With PBE0@PBE, we obtain for Al5GaAs6 [Pmm2] (+1% [010] uniaxial strain) a calculated E_g of 2.63 eV.
Calculations on Cd2Mg3O5 [Immm] (biaxial ε_∥ = +3%, (001) plane) with PBEsol yield a calculated E_g^dir of 1.800 eV.